{"compound": "AlGaIn2S4", "space_group": "C2", "system": "C2 ordering, 33% unlike pairs", "method": "PET-OMAD-S (machine-learned potential)", "total energy minus that of the C2 configuration in which 100% of pairs are unlike [meV/atom]": -0.802}
{"compound": "Br4CsIn2Rb", "space_group": "C2", "system": "C2 ordering, 67% unlike pairs", "method": "HSE06", "remark": "doubtful: it includes the strain energy of another functional's geometry", "total energy minus that of the C2 configuration in which 100% of pairs are unlike [meV/atom]": -2.008}
{"compound": "AlGaK2Se4", "space_group": "P1", "method": "PBEsol+D3(BJ)", "remark": "doubtful: it includes the strain energy of another functional's geometry", "total energy minus that of the C2 configuration in which 100% of pairs are unlike [meV/atom]": -1.172}